First-principles data

According to GFN1-xTB (tight binding), GeSi7 (space group Pmm2) (+3% shear strain between [100] and [010]) has a lowest zone-centre optic mode frequency (negative when imaginary) of 92.38 cm^-1.
According to vdW-DF-cx, cubic diamond (carbon) (remark: without LO-TO splitting) has a highest phonon wavenumber at q = 0 (without LO–TO splitting) of 1298 cm^-1. In the lab, it shows a highest zone-centre phonon of 1332 cm⁻¹ (diamond, single crystal, T2g, Raman).